We ran PBE on FeMnB2 (Pmc21) and found that its density of electronic states g(E) within roughly 0.4 eV on either side of the Fermi level is 0.562 states/eV per atom, its degree of spin polarisation around EF is -43.49 % and its largest single-site spin moment (m_max) is 1.655 μB.

We ran vdW-DF-cx on Nb6IrAu (P-4m2) (m/n superlattice, m = 2, n = 2) and found that its density of electronic states g(E) within roughly 0.4 eV on either side of the Fermi level is 0.958 states/eV per atom.

We ran PBE on Mg3Sn3S4Se2 (P2/m) (m/n superlattice, m = 1, n = 1) and found that its density of electronic states g(E) within roughly 0.4 eV on either side of the Fermi level is 0.076 states/eV per atom.

We ran PW91 on Ti2Sn (P63/mmc) and found that its density of electronic states g(E) within roughly 0.4 eV on either side of the Fermi level is 0.899 states/eV per atom.

When Re2SSeTe2 (P3m1) is calculated with r2SCAN+rVV10, the density of electronic states g(E) within roughly 0.4 eV on either side of the Fermi level is 0.734 states/eV per atom.

When beta-SrSi2 (I41/amd) is calculated with PBE, the density of electronic states g(E) within roughly 0.4 eV on either side of the Fermi level is 0.305 states/eV per atom.

We ran revPBE on TaWCN (P3m1) (m/n superlattice, m = 1, n = 1) and found that its density of electronic states g(E) within roughly 0.4 eV on either side of the Fermi level is 0.263 states/eV per atom.

We ran PBEsol on HfZrCN (C2/m) (m/n superlattice, m = 1, n = 1) and found that its density of electronic states g(E) within roughly 0.4 eV on either side of the Fermi level is 0.235 states/eV per atom.

When AgIn (C2/m) is calculated with PBE, the density of electronic states g(E) within roughly 0.4 eV on either side of the Fermi level is 0.319 states/eV per atom.

When Sb3AlAs2P2 (Pm) (m/n superlattice, m = 2, n = 2) is calculated with PBE, the density of electronic states g(E) within roughly 0.4 eV on either side of the Fermi level is 0.248 states/eV per atom.

We ran WC on HfWC (P3m1) and found that its density of electronic states g(E) within roughly 0.4 eV on either side of the Fermi level is 0.442 states/eV per atom.

We ran PBE on Ti2TaNbSi2Ge2 (Pmm2) (1 + 1 superlattice) and found that its density of electronic states g(E) within roughly 0.4 eV on either side of the Fermi level is 0.543 states/eV per atom.